Q: What does a mean-field microkinetic model on r²SCAN+rVV10//rev-vdW-DF2 (worse than guessing on published processes) give for thermal ALD of Ru on Ru(0001) from Ru(acac)2(CO)2, then HI, then H2 (doses: 10 Pa for 2 s then 100 Pa for 10 s then 100 Pa for 10 s, with 5 s purges, acac: acetylacetonate) (remark: this model missed its lab check; the model has no sink for the precursor's carbon, so any that stays limits growth; self-limited growth)?
A: The net Ru growth per cycle at 300 °C is 1.4 atoms/nm² and the net Ru growth per cycle at 400 °C is 1.6 atoms/nm².